Task: estimate the HSE result for a (010)-cut slab of BaGa₂Si₂Sr₂ (about 12 Å thick (on the ordered crystal's own axes), with La for the outermost Ba).
Answer: density of states within about 0.2 eV of the Fermi level 0.405 states/eV per atom

Task: estimate the HSE result for the Cu₄Ni₅(001) surface (I4/mmm, #139) (3.5 Å film) (remark: doubtful: the cells may be in different spin or electronic states, so their differences needn't come from the stated change).
Answer: density of states within about 0.2 eV of the Fermi level 0.157 states/eV per atom, spin polarisation near the Fermi level 13.54 % and largest spin moment on one atom 0.898 μB